Calculated properties

Within PBE, Al2Fe3Mo3C2 in P-4m2 (at 8 GPa) is found to have an electronic DOS in a window of about ±0.2 eV centered on the Fermi energy of 0.795 states/eV per atom, an electron spin polarization in an energy window around EF of -18.16 % and a highest spin moment of any atom of 1.598 μB.

WSiC2 in P3m1 was studied in r2SCAN, where its electronic DOS in a window of about ±0.2 eV centered on the Fermi energy equals 0.336 states/eV per atom.

TaN in P-62m (under biaxial strain of -1.5% in the (10-10) plane) was studied in PBE, where its electronic DOS in a window of about ±0.2 eV centered on the Fermi energy equals 0.096 states/eV per atom, its strain energy equals 10.63 meV atom⁻¹ and its mean biaxial stress (tension positive) equals -9.851 GPa.

W2NbGe3Si3 in I4mm (under biaxial strain of +2% in the (100) plane) was studied in r2SCAN+rVV10, where its electronic DOS in a window of about ±0.2 eV centered on the Fermi energy equals 0.229 states/eV per atom.

Within rev-vdW-DF2, FeCuOTe in P4/nmm (under biaxial strain of +1.2% in the (001) plane) is found to have an electronic DOS in a window of about ±0.2 eV centered on the Fermi energy of 0.934 states/eV per atom, an electron spin polarization in an energy window around EF of -55.12 %, a highest spin moment of any atom of 3.174 μB, a strain energy of 3.124 meV atom⁻¹ and a mean biaxial stress (tension positive) of 2.190 GPa.

Al2NiRu in P4/mmm (ε_[001] = -0.8%, uniaxial) was studied in PW91, where its electronic DOS in a window of about ±0.2 eV centered on the Fermi energy equals 0.362 states/eV per atom, its Fermi-surface average of vF equals 5.213 10⁵ m/s, its strain energy equals 0.645 meV atom⁻¹ and its tension-positive uniaxial stress equals -2.038 GPa.

Within optB88-vdW, PdNiSi in P3m1 (+0.5% uniaxial strain along [1-100]) (remark: doubtful: it relaxed to a cell whose proportions differ from the given one's by over 8%) is found to have an electronic DOS in a window of about ±0.2 eV centered on the Fermi energy of 0.421 states/eV per atom, a strain energy of 0.175 meV atom⁻¹ and a tension-positive uniaxial stress of 0.675 GPa.

MgPd in Pm-3m (on the lattice of MgAu) was studied in PBE, where its electronic DOS in a window of about ±0.2 eV centered on the Fermi energy equals 0.484 states/eV per atom and its Fermi-surface average of vF equals 7.932 10⁵ m/s.

Within LDA, Pb4AuAg in I422 is found to have an electronic DOS in a window of about ±0.2 eV centered on the Fermi energy of 0.383 states/eV per atom.

FeMoB in P-62m was studied in MS2, where its electronic DOS in a window of about ±0.2 eV centered on the Fermi energy equals 0.358 states/eV per atom, its electron spin polarization in an energy window around EF equals 14.10 % and its highest spin moment of any atom equals 1.071 μB.

InAs in P4/nmm was studied in PBE+D3(BJ) (remark: doubtful), where its electronic DOS in a window of about ±0.2 eV centered on the Fermi energy equals 0.196 states/eV per atom, its c-axis unscreened plasma energy equals 2.119 eV and its ρλ along the c-axis equals 47.79 10⁻¹⁶ Ω m².

Mo3WN4 in P-3m1 (ε_[0001] = -2.25%, uniaxial) was studied in rSCAN, where its electronic DOS in a window of about ±0.2 eV centered on the Fermi energy equals 0.356 states/eV per atom.